Calculations on a neutral Si vacancy (site 1 of 4) in SnSi4Ge5 [R3m] (30-atom cell, from the pure elements) with DFT (r2SCAN) (remark: doubtful: it includes the strain energy of another functional's geometry) yield an E_f of 2.98 eV. With PET-OMat-S+D3(BJ) (machine-learned potential), we obtain for a neutral P-on-In antisite (site 3 of 5) in In5AlPAs5 [P1] (24-atom cell, from the pure elements) an E_f of 1.92 eV. With DFT (r2SCAN), we obtain for BaCd2P2 [C2/m, monoclinic] a cell volume per atom of 25.7 Å³/atom. With BLYP, we obtain for the Rh3Al (0001) surface [P63/mmc, hexagonal] (6.5 Å thin film) an E_vac − EF of 4.51 eV.